HSE06 on r2SCAN+rVV10 geometries run on polar orthorhombic (Pca21) HfO2, (001) film biaxially strained by -1%, P reversal in 32 f.u., lowest path found, path unconstrained finished: computed band gap (at the transition state) = 6.22 eV
DFT-HSE06 run on wurtzite AlN with Be on 12.5% of the cation sites and compensating vacancies on 4.17% of the N sites, σ = 0, single SQS configuration, Al42Be6N46 (remark: this method missed its lab check) finished: computed band gap (counting any defect levels) = 3.40 eV
HSE06 on r2SCAN+rVV10 geometries run on anatase-phase TiO2 with 4 Al substituted for Ti and 2 O atoms removed in a cell of 16 formula units, most stable configuration found, cell and ions fully relaxed, P-1 symmetry (remark: not checked against measurements; a lower form of the anatase cell exists) finished: computed band gap = 4.63 eV
HSE06 on r2SCAN+rVV10 geometries run on B/Y co-substituted wurtzite AlN with cation-site fractions of 12.5% B and 12.5% Y, σ = 0, single SQS configuration, Al36B6Y6N48 (remark: this method missed its lab check) finished: computed band gap (counting any defect levels) = 3.83 eV
HSE06 on r2SCAN+rVV10 geometries run on polar orthorhombic (Pca21) Hf0.5Zr0.5O2 with La on 6.25% of the cation sites and compensating vacancies on 1.56% of the O sites, (111) film at 0% biaxial strain, one quasi-random Hf15Zr15La2O63 cell, uniform polarization reversal with oxygen crossing the cation planes, through Pbcm finished: computed band gap (at the transition state) = 5.06 eV
DFT-HSE06 run on tetragonal (P42/nmc) HfO2 with Y on 12.5% of the cation sites and compensating vacancies on 3.12% of the O sites, with the dopants filling adjacent cation planes in turn, normal to the polar phase's a axis, Hf28Y4O62 supercell, zero stress (remark: not checked against measurements; the tetragonal cell is distorted, and is tetragonal only on average) finished: computed band gap (counting any defect levels) = 6.00 eV
DFT-HSE06 run on Te-alloyed polar Pca2₁ HfO2 with Te on 3.12% of cation sites, σ = 0, single SQS configuration, Hf31TeO64 (remark: not checked against measurements) finished: computed band gap (counting any defect levels) = 4.91 eV
DFT-PBEsol run on wurtzite GaN with Mg on 25% of the cation sites and Ti on 25% of the cation sites, stress-free, one quasi-random Ga24Mg12Ti12N48 cell (remark: the same calculation in HSE06 missed its lab check) finished: computed band gap (counting any defect levels) = 1.53 eV
HSE06 on r2SCAN+rVV10 geometries run on rock salt Al0.75Sc0.25N with B on 12.5% of the cation sites, stress-free, one quasi-random Al30Sc12B6N48 cell (remark: this method missed its lab check) finished: computed band gap (counting any defect levels) = 3.20 eV
DFT-HSE06 run on Y/Nb co-doped tetragonal HfO2 (P42/nmc) with 12.5% Y and 12.5% Nb on the cation sites, σ = 0, single SQS configuration, Hf24Y4Nb4O64 (remark: not checked against measurements; the tetragonal cell is distorted, and is tetragonal only on average) finished: computed band gap (counting any defect levels) = 4.90 eV
DFT (LDA) run on Al0.75Sc0.25N (wurtzite), Ga content 16.7% of cation sites, σ = 0, single SQS configuration, Al28Sc12Ga8N48 (remark: the same calculation in HSE06 missed its lab check) finished: computed band gap (counting any defect levels) = 3.43 eV
DD-PBE0 on r2SCAN+rVV10 geometries run on SrTiO3 in the perovskite structure with 1 Ta and 1 N substituting for Ti and O, respectively, per 8 f.u., most stable arrangement identified, P1 cell fully relaxed at 0 GPa (remark: not checked against measurements) finished: computed band gap = 3.02 eV
HSE06 on r2SCAN+rVV10 geometries run on (010)-oriented 180° domain boundary in polar orthorhombic ZrO2, space group Pca2_1, wall preserving the tetragonal pattern and polar-layer alignment, Δa/a = -1.5% and Δb/b = 0% at right angles to the polar axis (remark: not checked against measurements) finished: computed band gap (of a single domain, on the supercell's k-mesh) = 5.55 eV, computed band gap (with the walls, on the supercell's k-mesh) = 5.54 eV, valence band edge relative to a single domain's = 0.05 eV, conduction band edge relative to a single domain's = 0.03 eV
DFT-HSE06 run on tetragonal (P42/nmc) Hf0.5Zr0.5O2 doped with Ge on 6.25% of the cation sites, plus uncompensated vacancies on 1.56% of the O sites, σ = 0, single SQS configuration, Hf15Zr15Ge2O63 (remark: not checked against measurements; the tetragonal cell is distorted, and is tetragonal only on average) finished: computed band gap (counting any defect levels) = 3.89 eV
DFT-HSE06 run on monoclinic (P21/c) HfO2 with Si on 6.25% of the cation sites and uncompensated vacancies on 3.12% of the O sites, stress-free, one quasi-random Hf30Si2O62 cell (remark: not checked against measurements) finished: computed band gap (counting any defect levels) = 3.11 eV
HSE06 on r2SCAN+rVV10 geometries run on wurtzite SrO, P63/mmc phase, no external stress (remark: not checked against measurements; the wurtzite cell's phonons weren't tested) finished: computed band gap = 4.05 eV
HSE06 on r2SCAN+rVV10 geometries run on non-polar Pbcn phase of HfO2 with 18.8% of the cations replaced by In and 4.69% of the O sites vacant for charge compensation, σ = 0, single SQS configuration, Hf26In6O61 (remark: not checked against measurements) finished: computed band gap (counting any defect levels) = 4.46 eV
r2SCAN+rVV10 run on Ca-doped monoclinic HfO2 (P21/c) with Ca on 3.12% of cation sites and charge-compensating vacancies on 1.56% of O sites, in-plane cell vectors of the polar phase's (001) plane scaled by +3% biaxial strain, own orientation of lowest energy, one special quasi-random Hf31CaO63 cell (remark: not checked against measurements) finished: computed band gap (counting any defect levels) = 4.31 eV
DFT-r2SCAN run on antipolar orthorhombic Hf0.5Zr0.5O2 (Pbca) with 12.5% of the cations replaced by Nb and 6.25% of the anions by N, σ = 0, single SQS configuration, Hf14Zr14Nb4O60N4 (remark: not checked against measurements) finished: computed band gap (counting any defect levels) = 2.82 eV
HSE06 on r2SCAN+rVV10 geometries run on Pca2₁ HfO2 with Lu on 12.5% and Nb on 12.5% of the cation sites, σ = 0, Hf24Lu4Nb4O64 SQS (one configuration), lowest path found for P reversal of 32 f.u., no constraint on the path finished: computed band gap (at the transition state) = 4.70 eV
HSE06 on r2SCAN+rVV10 geometries run on Ca/Zr co-substituted wurtzite AlN with cation-site fractions of 16.7% Ca and 16.7% Zr, film orientation (0001), -2% biaxial strain, Al32Ca8Zr8N48 simulation cell, one quasi-random structure (remark: this method missed its lab check) finished: computed band gap (counting any defect levels) = 2.70 eV
HSE06 on r2SCAN+rVV10 geometries run on polar orthorhombic (Pca21) Hf0.5Zr0.5O2 with Ge on 6.25% of the cation sites, clamped to the polar phase's (111) plane at +2% biaxial strain, in its own lowest orientation, one quasi-random Hf15Zr15Ge2O64 cell (remark: not checked against measurements) finished: computed band gap (counting any defect levels) = 5.59 eV
r2SCAN+rVV10 run on antipolar orthorhombic (Pbca) ZrO2 with Si on 6.25% of the cation sites, clamped to the polar phase's (111) plane at +1% biaxial strain, in its own lowest orientation, one quasi-random Zr30Si2O64 cell (remark: not checked against measurements) finished: computed band gap (counting any defect levels) = 3.96 eV
HSE06 on r2SCAN+rVV10 geometries run on Hf0.5Zr0.5O2 in the polar orthorhombic Pca2_1 structure with Y replacing 12.5% and Ge replacing 6.25% of the cations, charge-balanced by vacancies on 3.12% of the O sites, σ = 0, single SQS configuration, Hf13Zr13Y4Ge2O62 (remark: not checked against measurements) finished: computed band gap (counting any defect levels) = 5.35 eV
HSE06 on r2SCAN+rVV10 geometries run on polar orthorhombic (Pca21) ZrO2 with Zn on 3.12% of the cation sites and compensating vacancies on 1.56% of the O sites, stress-free, one quasi-random Zr31ZnO63 cell (remark: not checked against measurements) finished: computed band gap (counting any defect levels) = 5.04 eV
DFT-r2SCAN run on La/Gd co-doped HfO2 (3.12/3.12 cat.%, antipolar o-phase, Pbca) with 1.56% of its O sites vacant for charge balance, σ = 0, single SQS configuration, Hf30LaGdO63 (remark: not checked against measurements; 4f levels left out) finished: computed band gap (counting any defect levels) = 4.24 eV
r2SCAN+rVV10 run on rocksalt-structured AlN with substitutional Y at a cation fraction of 50%, σ = 0, single SQS configuration, Al24Y24N48 (remark: the same calculation in HSE06 missed its lab check) finished: computed band gap (counting any defect levels) = 1.73 eV
DFT-HSE06 run on Ca-doped monoclinic ZrO2 (P21/c) with Ca on 3.12% of cation sites and charge-compensating vacancies on 1.56% of O sites, σ = 0, single SQS configuration, Zr31CaO63 (remark: not checked against measurements) finished: computed band gap (counting any defect levels) = 5.29 eV
r2SCAN+rVV10 run on orthorhombic antipolar Hf0.5Zr0.5O2 (space group No. 61, Pbca) containing yttrium on 6.25% of its cation sites and charge-balancing oxygen vacancies on 1.56% of its O sites, in-plane cell vectors of the polar phase's (001) plane scaled by 0% biaxial strain, own orientation of lowest energy, one special quasi-random Hf15Zr15Y2O63 cell (remark: not checked against measurements) finished: computed band gap (counting any defect levels) = 3.92 eV
HSE06 on r2SCAN+rVV10 geometries run on van der Waals heterostructure of monolayer PtS2 on polar monolayer Ga2S3 (α-In2Se3 structure), 1×1 polar layer strained to the 1×1 PtS2 lattice, with its polarization and tetrahedrally coordinated side toward the overlayer (remark: not checked against measurements) finished: computed band gap = 1.47 eV
DFT (LDA) run on Al-substituted rutile TiO2 (8-f.u. supercell, 2 Al_Ti, 1 oxygen vacancy), lowest in energy of the arrangements tried, relaxed to σij = 0, Cm space group (remark: not checked against measurements; a lower form of the rutile cell exists) finished: computed band gap = 2.14 eV
HSE06 on r2SCAN+rVV10 geometries run on Hf0.5Zr0.5O2:Ca (Pca2₁, 3.12% cation-site substitution, 1.56% of O sites vacant for charge balance), (111) thin film, in-plane biaxial strain 0%, one Zr16Hf15CaO63 quasirandom supercell, homogeneous ferroelectric switching along the polar/spacer layer-exchange path finished: computed band gap (at the transition state) = 5.46 eV